ordered SrS0.5Te0.5 (R-3m, rhombohedral), using the Ca2STe cell parameters | LC-ωPBE | calculated band gap 6.42 eV
BaMg2O3 (Immm, orthorhombic) | GGA-PBEsol | longest distance from Mg to its first shell of neighbours 2.105 Å